DFT results

InGaZnO$_4$ in the amorphous state, O atom (neighbours Ga at 1.84 Å (which has 4 O), Ga at 2.09 Å (5 O), Zn at 2.25 Å (5 O), In at 2.25 Å (6 O)), pristine, quenched model 1 / HSE06 ΔSCF on r²SCAN geometries (remark: not checked against measurements; a learned potential made the glass) / core-electron binding energy shift ΔCEBE of O 1s from the O mean in the defect-free film -0.22 eV
amorphous SiO$_2$ with 4.1 Si-CH$_3$ groups/nm², O atom (in O2; bonded to O, and to C of the surface) of reacted O3 (split into CH3O (with CH3 from the slab, with no bond to the surface) and O2 (on C and Si)), surface concentration Γ = 0.69 nm⁻² / HSE06 ΔSCF on r²SCAN+rVV10 geometries (remark: not checked against measurements; one small patch, and a learned potential made the glass; other products may be lower; less sure, as electrons probably drifted into a level that the hole pulls down) / core-level O 1s binding-energy shift (relative to O bonded to 2 O in gaseous O3) -8.74 eV